First-principles data

Within ωB97X-D3(BJ), gaseous Ni(NMe2) (name: (dimethylamido)nickel) is found to have a R_Ni–N of 1.762 Å.